Computed values

| crystal | space group | case | theory | remark | ΔE$_{sub}$ [eV] |
|---|---|---|---|---|---|
| AlGa$_6$AsSb$_6$ | Imm2 | point defect Te$_{Sb}$ (site 3 of 3), 1 in 12 | LDA | doubtful: it includes the strain energy of another functional's geometry | 0.29 |
| Mn$_2$Cl$_2$BrI | Cm | point defect Ag$_{Mn}$ (next to 3 Br and 3 Cl), 1 in 8 | LDA | doubtful: it includes the strain energy of another functional's geometry | 0.69 |
| SbAsTe3 | Pnma | Cl substituting for Te (next to 1 As and 2 Sb), 1 in 24 | r²SCAN+D3(BJ) | doubtful | -0.41 |
| pyrite-type palladium pernitride | - | point defect Ta$_{Pd}$, 1 in 16 | r²SCAN+D3(BJ)-ATM+SOC | doubtful: it includes the strain energy of another functional's geometry | -0.66 |
| LuBiO3 | Cc | Sb substituting for Bi (3-fold site), 1 in 8 | PBEsol | - | -0.19 |
| SnGe3Si6 | I-4m2 | In substituting for Si (next to 2 Ge and 2 Si), 1 in 30 | PET-OMAD-S (machine-learned potential) | - | 0.56 |
| Al$_3$Cu$_2$Y | P6/mmm | point defect Hg$_{Al}$, 1 in 18 | PET-MAD-S 1.6 (machine-learned potential) | - | 0.77 |
| AlCa$_2$O$_4$ | I4/mmm | point defect Zn$_{Al}$, 1 in 5 | r²SCAN | - | 6.62 |